crystal; space group; functional; calculated Eg (G0W0, no excitonic correction) [eV]
In3AlN4; Cm, monoclinic; G₀W₀@r2SCAN, before the exciton; 1.52